[r2SCAN+rVV10] IrTe2 (space group P-3m1): energy per unit area required to peel a layer from the bulk = 47.7 meV/Å², exfoliation energy without dispersion correction = 26.93 meV/Å²
[r2SCAN+rVV10] rhombohedral In2Te2Se (space group R-3m): energy per unit area required to peel a layer from the bulk = 18.8 meV/Å², IP of the freestanding monolayer = 5.562 eV, net magnetic moment per unit area of a freestanding monolayer = 0 μB per nm², theoretical bandgap difference ΔE_g (isolated layer minus bulk crystal) = 0.00 eV, vacuum potential step across an isolated monolayer = 0.00 eV
[r2SCAN+rVV10] tetragonal Ni5AsSe2 (space group I4/mmm): energy per unit area required to peel a layer from the bulk = 31.9 meV/Å², exfoliation energy without dispersion correction = 8.87 meV/Å²
[r2SCAN+rVV10] ScInTe3 (space group R3m): energy per unit area required to peel a layer from the bulk = 22.8 meV/Å², exfoliation energy without dispersion correction = 9.14 meV/Å²
[rev-vdW-DF2] trigonal Ga2SeS (space group P-3m1): energy per unit area required to peel a layer from the bulk = 16.1 meV/Å²
[r2SCAN+D4] SbAsSe3 (space group Pnma): energy per unit area required to peel a layer from the bulk = 19.6 meV/Å², IP of the freestanding monolayer = 5.306 eV, net magnetic moment per unit area of a freestanding monolayer = 0 μB per nm², theoretical monolayer E_g,dir − E_g = 0.25 eV, theoretical bandgap difference ΔE_g (isolated layer minus bulk crystal) = 0.35 eV
[optB86b-vdW] rhombohedral Bi2Te3 (space group R-3m): energy per unit area required to peel a layer from the bulk = 23.8 meV/Å², IP of the freestanding monolayer = 5.538 eV, net magnetic moment per unit area of a freestanding monolayer = 0 μB per nm², theoretical monolayer E_g,dir − E_g = 0.23 eV, theoretical bandgap difference ΔE_g (isolated layer minus bulk crystal) = 0.73 eV
[r2SCAN+D3] orthorhombic HoTe3 (holmium telluride) (space group Cmcm): energy per unit area required to peel a layer from the bulk = 26.3 meV/Å², exfoliation energy without dispersion correction = 5.51 meV/Å²